| crystal | case | method | remark | initial-state O 1s core-level binding energy shift relative to the O average in the defect-free film [eV] | O 1s binding energy shift in the initial-state approximation, relative to the same atom without the defect [eV] |
|---|---|---|---|---|---|
| a-InGaZnO (In:Ga:Zn = 1:3:2) | O atom (bonded to 2 Ga and 1 Zn; to 1 In, 2 Ga and 1 Zn without the defect; 2.58 Å from the defect) at an O vacancy holding one H (charge -1; as H on metal; the missing O was bonded to 2 In and 1 Ga; nearest metals Ga at 1.8 Å, In at 1.8 Å, In at 2.0 Å, Ga at 3.2 Å and Ga at 3.2 Å) | r²SCAN | not checked against measurements; a learned potential made the glass; it may ionize in a larger cell; metals trap two of the electrons, and in HSE06 such forms are almost never as stable as charge +1; without the cell's charged background, about 0.2 eV higher per unit of positive charge; with the core hole its sign may differ | -0.01 | -0.19 |
| melt-quenched amorphous InGaZnO4 (quench rate 3 K/ps) | O atom (bonded to 1 In and 2 Ga; 3.15 Å from the defect) at interstitial H (charge +1; as a hydroxyl; nearest metals Zn at 2.4 Å, In at 2.6 Å, In at 2.7 Å, In at 2.8 Å and In at 2.8 Å) | r²SCAN | not checked against measurements; a learned potential made the glass; without the cell's charged background, about 0.2 eV higher per unit of positive charge; with the core hole its sign may differ | 0.24 | 0.04 |
| In2O3 in the amorphous phase | O atom (bonded to 4 In; 3.38 Å from the defect) at interstitial H (charge -1; as a hydroxyl; nearest metals In at 2.6 Å, In at 2.7 Å, In at 2.7 Å, In at 2.8 Å and In at 2.9 Å) | r²SCAN | not checked against measurements; a learned potential made the glass; it may ionize in a larger cell; metals trap two of the electrons, and in HSE06 such forms are almost never as stable as charge +1; without the cell's charged background, about 0.2 eV higher per unit of positive charge; with the core hole its sign may differ | 0.41 | 0.05 |
| a-InGaZnO (In:Ga:Zn = 1:3:6) | O atom (bonded to 1 In and 3 Zn; 3.40 Å from the defect) at an O vacancy (charge +2; the missing O was bonded to 2 Ga and 2 Zn; nearest metals Zn at 2.4 Å, Ga at 2.4 Å, Zn at 2.5 Å, Ga at 3.0 Å and Zn at 3.1 Å) | r²SCAN | not checked against measurements; a learned potential made the glass; without the cell's charged background, about 0.2 eV higher per unit of positive charge; with the core hole its sign may differ | -0.37 | -0.15 |
| Ga-Zn-O in the amorphous phase (Ga:Zn at. ratio 1:1) | O atom (bonded to 2 Ga and 2 Zn; 3.07 Å from the defect) at an O vacancy (charge 0; the missing O was bonded to 1 Ga and 3 Zn; nearest metals Ga at 1.6 Å, Zn at 1.8 Å, Zn at 2.5 Å, Zn at 2.7 Å and Ga at 3.6 Å) | r²SCAN | not checked against measurements; a learned potential made the glass; with the core hole its sign may differ | -0.01 | -0.36 |
| a-InGaZnO (In:Ga:Zn = 3:1:1) | O atom (bonded to 2 In and 1 Zn; 3.85 Å from the defect) at an O vacancy (charge +2; the missing O was bonded to 2 In and 2 Zn; nearest metals In at 2.0 Å, Zn at 2.3 Å, Zn at 2.3 Å, In at 3.0 Å and Zn at 3.4 Å) | r²SCAN | not checked against measurements; a learned potential made the glass; includes a lasting rearrangement of the glass; without the cell's charged background, about 0.2 eV higher per unit of positive charge; with the core hole its sign may differ | 0.28 | 0.46 |
| In-Ga-O in the amorphous phase (In:Ga at. ratio 1:5) | O atom (of a hydroxyl; neighbours Ga at 1.98 Å (which has 5 O), In at 2.29 Å (5 O), In at 2.57 Å (4 O); H at 0.976 Å; 0.98 Å from the defect) at interstitial H (charge -1; as a hydroxyl; nearest metals Ga at 2.6 Å, Ga at 2.6 Å, In at 2.8 Å, Ga at 3.1 Å and Ga at 3.1 Å) | r²SCAN | not checked against measurements; a learned potential made the glass; metals trap two of the electrons, and in HSE06 such forms are almost never as stable as charge +1; without the cell's charged background, about 0.2 eV higher per unit of positive charge; with the core hole its sign may differ | 0.02 | -0.01 |
| Ga2O3 in the amorphous phase | O atom (bonded to 3 Ga; 3.46 Å from the defect) at interstitial H (charge -1; as a hydroxyl; nearest metals Ga at 2.5 Å, Ga at 2.5 Å, Ga at 2.8 Å, Ga at 3.0 Å and Ga at 3.0 Å) | r²SCAN | not checked against measurements; a learned potential made the glass; metals trap two of the electrons, and in HSE06 such forms are almost never as stable as charge +1; includes a lasting rearrangement of the glass; without the cell's charged background, about 0.2 eV higher per unit of positive charge; with the core hole its sign may differ | 0.71 | -0.15 |
| In-Ga-O in the amorphous phase (In:Ga at. ratio 2:1) | O atom (bonded to 2 In and 1 Ga; 3.78 Å from the defect) at an O vacancy (charge 0; the missing O was bonded to 2 In and 1 Ga; nearest metals In at 1.5 Å, In at 1.8 Å, Ga at 1.9 Å, Ga at 3.5 Å and In at 3.6 Å) | r²SCAN | not checked against measurements; a learned potential made the glass; with the core hole its sign may differ | -0.23 | -0.09 |
| a-InGaZnO (In:Ga:Zn = 4:1:1) | O atom (neighbours Zn at 1.98 Å (which has 5 O), In at 2.13 Å (4 O), In at 2.16 Å (6 O), In at 2.22 Å (6 O); 2.96 Å from the defect) at an O vacancy (charge 0; the missing O was bonded to 2 In, 1 Ga and 1 Zn; nearest metals Ga at 1.3 Å, In at 2.0 Å, In at 2.4 Å, Zn at 2.5 Å and In at 3.5 Å) | r²SCAN | not checked against measurements; a learned potential made the glass; with the core hole its sign may differ | 0.16 | 0.51 |
| amorphous Ga-Zn oxide (Ga:Zn = 2:1) | O atom (bonded to 3 Ga; 3.75 Å from the defect) at interstitial H (charge +1; as a hydroxyl; nearest metals Ga at 2.4 Å, Zn at 2.5 Å, Zn at 2.5 Å, Ga at 2.7 Å and Ga at 2.8 Å) | r²SCAN | not checked against measurements; a learned potential made the glass; without the cell's charged background, about 0.2 eV higher per unit of positive charge; with the core hole its sign may differ | 0.87 | 0.24 |
| a-InGaZnO (In:Ga:Zn = 2:2:1) | O atom (bonded to 2 In and 1 Ga; 3.99 Å from the defect) at interstitial H (charge -1; as H on metal; nearest metals Zn at 1.6 Å, In at 2.0 Å, In at 3.3 Å, Ga at 3.4 Å and In at 3.6 Å) | r²SCAN | not checked against measurements; a learned potential made the glass; usually not the lowest form at this charge; includes a lasting rearrangement of the glass; without the cell's charged background, about 0.2 eV higher per unit of positive charge; with the core hole its sign may differ | -0.12 | -0.11 |